altaite (lead monotelluride)
functional: hybrid DFT (HSE06)
calculated minimum direct band gap: 1.15 eV
calculated band-gap energy (incl. SOC): 0.19 eV
measured: smallest direct gap = 0.32 eV (rocksalt, 300 K), band gap = 0.3 eV (approximate)